{"compound": "Bi2Se", "space_group": "P-3m1", "system": "(10-10) facet, 3.6 Å film", "method": "PBEsol", "remark": "doubtful", "density of states within about 0.2 eV of the Fermi energy [states/eV per atom]": 0.242}